## rutile vanadium dioxide (No. 136)
PBEsol+SOC results
density of states within about 0.2 eV of the Fermi energy: 0.516 states/eV per atom
largest local magnetic moment (spin contribution): 1.029 μB
maximum absolute local orbital moment: 0.024 μB

## WCuAl (No. 74)
DFT-LDA results
remark: doubtful: it includes the strain energy of another functional's geometry
formation energy: -0.1 eV per atom

## Ga3NAs2 (I-4m2), +0.8% biaxial strain in the (001) plane
DFT-LDA results
strain energy: 1.045 meV atom⁻¹
average in-plane stress (tensile positive): 1.193 GPa

## LaTi7O12 (Im-3)
DFT (PBEsol) results
formation energy: -2.9 eV per atom

## WO3 (P-421m), -2.4% uniaxial strain along [001], other dimensions held
SOGGA11 results
remark: doubtful
directionally averaged hole effective mass (harmonic mean): 1.782 mₑ

## Ge3Cl2Br4 (P-3m1), +2.4% biaxial strain in the (0001) plane
B3PW91 results
theoretical band-gap energy: 3.4 eV

## SnSi4O9 (No. 5), pressure: 3 GPa
r2SCAN+rVV10 results
remark: doubtful
electron band mass: 1.39 mₑ

## Zn3Se2Te (I-4m2), +1% uniaxial strain along [100]
HSE06 hybrid DFT results
strong-absorption edge at α = 10 × 10⁴ cm⁻¹: 3.523 eV
R at 589 nm: 21.14 %
real refractive index (589 nm): 2.702
absorption index k at 589 nm: 0.018
real refractive index (193 nm): 2.496
absorption index k at 193 nm: 2.503

## cadmium bromide, isolated sheet
DFT (PBEsol) results
electron affinity: 3.8 eV

## Al4PBiSb2 (No. 121)
HSE06 hybrid DFT results
theoretical band-gap energy: 1.2 eV

## γ-magnesium hydride (No. 60)
DD-r2SCANH results
theoretical band-gap energy: 5.7 eV

## AuBiO2 (No. 194)
TASK results
electron band mass: 0.48 mₑ

## FeMn (Pmma)
DFT (PBEsol) results
remark: doubtful
formation energy: -0.1 eV per atom

## Ta4FeP (No. 124), +1.2% biaxial strain parallel to (001)
SOGGA results
density of states within about 0.4 eV of the Fermi energy: 0.855 states/eV per atom

## Al4BSb5 (No. 119)
HSE06 hybrid DFT results
formation energy: -0.1 eV per atom

## AgO2F (No. 20)
r2SCAN+D3(BJ) results
cell volume per atom: 13 Å³/atom

## KAgC2 (No. 131)
HSE06 hybrid DFT results
formation energy: 0.4 eV per atom

## Nb10Mo (C2/m)
HSE06 hybrid DFT results
cell volume per atom: 18 Å³/atom

## Li2SiSe3 (No. 9)
rVV10 results
theoretical smallest valence-to-conduction band gap at the same k-point: 2.519 eV

## Nb2PdSe4 (C2/m)
HSE06 hybrid DFT results
cell volume per atom: 20 Å³/atom

## Cu4Zn2SiGeS8 (Amm2)
LAK results
electron band mass: 0.31 mₑ

## YAu3As2 (No. 12)
WC results
density of states within about 0.4 eV of the Fermi energy: 0.213 states/eV per atom

## Fe2Ir5Ni2Si (P4/mmm)
PBEsol+DMFT results
maximum long-time d-shell magnetic moment in the paramagnetic phase: 1.200 μB
largest instantaneous d-shell magnetic moment: 2.149 μB
mass enhancement m*/m: 1.869

## C2H4N2S2 (No. 14), pressure: 4 GPa
vdW-DF-cx results
electron band mass: 1.56 mₑ